DFT results

Ga₃Al₅Sb₈ (space group No. 160) was studied in r²SCAN, where its density equals 4.678 g/cm³, its mean distance to the nearest neighbour equals 2.664 Å, its lattice constant a equals 4.358 Å, its lattice constant c equals 85.34 Å and its mean distance from the Sb site to its 4 nearest neighbours equals 2.668 Å.
Within OFR2, AgIr2Cu (space group P4/mmm) (on the lattice of RuIr2Cu) is found to have a density of states within about 0.2 eV of the Fermi level of 1.514 states/eV per atom and a mean Fermi velocity of 3.092 10⁵ m/s.